Calculated properties

Compound & Symmetry & System & Method & Result \\
\hline
hexagonal SrZn$_2$Ag$_3$ intermetallic & #191 & in the SrMg$_2$Ag$_3$ lattice & r2SCAN meta-GGA & nearest-neighbor distance averaged over all atoms 2.919 Å; mean distance d$_{avg}$ of the 6 nearest atoms from the Zn site 2.816 Å \\
orthorhombic GaAl$_3$Sb$_3$As & #25 & +1.5% biaxial strain in (100), no Poisson relaxation & HSE06 hybrid DFT & nearest-neighbor distance averaged over all atoms 2.597 Å; shortest center-to-vertex distance in the As coordination polyhedron 2.512 Å; largest As–ligand distance in the first coordination shell 2.560 Å \\
tetragonal molybdenum vanadium carbide MoVC & #122 & in the TiVC lattice & r2SCAN meta-GGA & nearest-neighbor distance averaged over all atoms 2.026 Å; mean distance d$_{avg}$ of the 3 nearest atoms from the Mo site 2.091 Å \\
8H-ZnS & P63mc & -3.6% biaxial strain in the (10-10) plane, other dimensions held & HSE06 hybrid DFT & nearest-neighbor distance averaged over all atoms 2.290 Å; shortest center-to-vertex distance in the S coordination polyhedron 2.288 Å; largest S–ligand distance in the first coordination shell 2.301 Å \\
Nb4Mn & I4/m & +3% biaxial strain in the (001) plane, other dimensions held & r2SCAN meta-GGA & nearest-neighbor distance averaged over all atoms 2.749 Å; shortest center-to-vertex distance in the Nb coordination polyhedron 2.749 Å; largest Nb–ligand distance in the first coordination shell 3.451 Å \\
Ga2B2As3Sb & R3m & on the lattice of Ga2B2P3Sb & GGA-PBEsol & nearest-neighbor distance averaged over all atoms 2.148 Å; average distance from the As site to its first coordination shell 2.203 Å \\
cubic TiAgSn intermetallic & #216 & in the ScAgSn lattice & GGA-PBEsol & nearest-neighbor distance averaged over all atoms 2.782 Å; mean distance d$_{avg}$ of the 4 nearest atoms from the Ti site 2.782 Å \\
tetragonal YNbGa intermetallic & #129 & in the YNbSi lattice & r2SCAN meta-GGA & nearest-neighbor distance averaged over all atoms 2.841 Å; mean distance d$_{avg}$ of the 9 nearest atoms from the Ga site 2.893 Å \\
tetragonal MgZrRuAg intermetallic & #99 & in the MgZrRuRh lattice & r2SCAN meta-GGA & nearest-neighbor distance averaged over all atoms 2.682 Å; mean distance d$_{avg}$ of the 14 nearest atoms from the Ag site 2.979 Å \\
orthorhombic calcium copper carbide CaCu$_2$C$_2$ & #70 & in the CaRu$_2$C$_2$ lattice & r2SCAN meta-GGA & nearest-neighbor distance averaged over all atoms 2.171 Å; mean distance d$_{avg}$ of the 4 nearest atoms from the Cu site 2.050 Å \\
trigonal scandium titanium nitride ScTi$_2$N$_3$ & #164 & in the ScHf$_2$N$_3$ lattice & r2SCAN meta-GGA & nearest-neighbor distance averaged over all atoms 2.243 Å; mean distance d$_{avg}$ of the 6 nearest atoms from the Ti site 2.233 Å \\
tetragonal WIr$_2$Ga intermetallic & #123 & in the TaIr$_2$Ga lattice & GGA-PBEsol & nearest-neighbor distance averaged over all atoms 2.669 Å; mean distance d$_{avg}$ of the 12 nearest atoms from the W site 2.793 Å \\
Zr2Ir3Cd2 & R-3m & +2.4% uniaxial strain along [1-100], other dimensions held & r2SCAN meta-GGA & nearest-neighbor distance averaged over all atoms 2.731 Å; shortest center-to-vertex distance in the Ir coordination polyhedron 2.664 Å; largest Ir–ligand distance in the first coordination shell 3.159 Å \\
BaTiN2 & P4/nmm & on the lattice of BaHfN2 & r2SCAN meta-GGA & nearest-neighbor distance averaged over all atoms 2.181 Å; mean distance d$_{avg}$ of the 5 nearest atoms from the Ti site 2.092 Å \\
cubic calcium zirconium iron oxide Ca$_2$ZrFeO$_6$ & #225 & in the Ba$_2$ZrFeO$_6$ lattice & r2SCAN meta-GGA & nearest-neighbor distance averaged over all atoms 2.161 Å; mean distance d$_{avg}$ of the 12 nearest atoms from the Ca site 2.875 Å \\
monoclinic SnSiGe$_2$ & #6 & [010] axis strained by +2%, remaining dimensions unchanged & r2SCAN meta-GGA & nearest-neighbor distance averaged over all atoms 2.467 Å; shortest center-to-vertex distance in the Si coordination polyhedron 2.400 Å; largest Si–ligand distance in the first coordination shell 2.574 Å \\